{"formula": "Co2NiSi6(101) slab", "sg": "Immm", "case": "spin polarisation off", "xc": "r2SCAN", "work function Φ [eV]": 5.13}
{"formula": "Bi13Cl8Se4Te12(0001) slab", "sg": "R-3m", "xc": "r²SCAN+rVV10", "work function Φ [eV]": 6.94}
{"formula": "LiTe(001) slab", "sg": "Pmmn", "xc": "r²SCAN+D4", "work function Φ [eV]": 5.79}
{"formula": "AcBC2La2N(100) slab", "sg": "Cmcm", "xc": "r2SCAN", "work function Φ [eV]": 1.97}
{"formula": "AcGe2Ru2(101) slab", "sg": "Fddd", "xc": "r2SCAN", "work function Φ [eV]": 3.77}
{"formula": "C6HfMo3ScV(11-22) slab", "sg": "P-6c2", "xc": "r2SCAN", "work function Φ [eV]": 4.47}
{"formula": "Hf2N2Te(0001) slab", "sg": "P-3m1", "xc": "r2SCAN", "work function Φ [eV]": 5.02}
{"formula": "Al2CoCu(331) slab", "sg": "Fm-3m", "xc": "r2SCAN", "work function Φ [eV]": 4.57}
{"formula": "Ge5Pt3Sm2(121) slab", "sg": "Ibam", "xc": "r2SCAN", "work function Φ [eV]": 3.42}
{"formula": "NbRe4V3(116) slab", "sg": "I4/mmm", "xc": "r2SCAN", "work function Φ [eV]": 4.43}
{"formula": "Ag5Hf12Os6Re3(100) slab", "sg": "Cmmm", "xc": "r2SCAN", "work function Φ [eV]": 4.21}
{"formula": "Ta3MoS6", "sg": "P63/mcm", "case": "(11-24) surface", "xc": "r²SCAN+rVV10", "work function Φ [eV]": 4.47}
{"formula": "AlB8Mo3(20-21) slab", "sg": "P6/mmm", "xc": "r2SCAN", "work function Φ [eV]": 4.64}
{"formula": "CdPd(211) slab", "sg": "P4/mmm", "xc": "r2SCAN", "work function Φ [eV]": 4.19}
{"formula": "Al2CsLiZn12(0001) slab", "sg": "P-62m", "xc": "r²SCAN+rVV10", "work function Φ [eV]": 1.75}
{"formula": "Sc5Te8(11-1) slab", "sg": "C2/m", "xc": "r²SCAN+rVV10", "work function Φ [eV]": 5.47}
{"formula": "Ag3SbTe4(201) slab", "sg": "C2/m", "xc": "r²SCAN+rVV10", "work function Φ [eV]": 5.00}
{"formula": "Hf2HgN2Y(10-10) slab", "sg": "P63/mmc", "xc": "r2SCAN", "work function Φ [eV]": 3.53}
{"formula": "RbCuAu4", "sg": "Cmmm", "case": "(110) surface", "xc": "r2SCAN", "work function Φ [eV]": 2.84}
{"formula": "C2Mo2O2W(11-20) slab", "sg": "R-3m", "xc": "r2SCAN", "work function Φ [eV]": 4.71}
{"formula": "Ru2Si2Sm(001) slab", "sg": "Pnma", "xc": "r2SCAN", "work function Φ [eV]": 3.46}
{"formula": "BaLa2SeSn2(001) slab", "sg": "Pmmn", "xc": "r²SCAN+rVV10", "work function Φ [eV]": 1.99}
{"formula": "Cu2NiSc(201) slab", "sg": "Pmmn", "case": "spin polarisation off", "xc": "r2SCAN", "work function Φ [eV]": 4.09}
{"formula": "V5Si14", "sg": "C2", "case": "(001) surface", "xc": "r2SCAN", "work function Φ [eV]": 4.73}
{"formula": "Y3Pd4", "sg": "R-3", "case": "(14-50) surface", "xc": "r2SCAN", "work function Φ [eV]": 3.52}
{"formula": "CsBaSr2Ge4", "sg": "Pmmn", "case": "(001) surface", "xc": "r2SCAN", "work function Φ [eV]": 1.09}
{"formula": "AlCuY(10-10) slab", "sg": "P-62m", "xc": "r2SCAN", "work function Φ [eV]": 3.09}
{"formula": "Sc2Hf2ZrSi3", "sg": "Cmcm", "case": "(001) surface", "xc": "r2SCAN", "work function Φ [eV]": 3.08}
{"formula": "B2C2Pr(101) slab", "sg": "P4/mbm", "xc": "r2SCAN", "work function Φ [eV]": 2.38}
{"formula": "Al5Re3Sm4(010) slab", "sg": "Amm2", "xc": "r2SCAN", "work function Φ [eV]": 3.58}
{"formula": "N2Sc2Ta(110) slab", "sg": "P4/nmm", "xc": "r2SCAN", "work function Φ [eV]": 3.35}
{"formula": "Ba4Bi5As2", "sg": "P2/m", "case": "(112) surface", "xc": "r²SCAN+rVV10", "work function Φ [eV]": 3.47}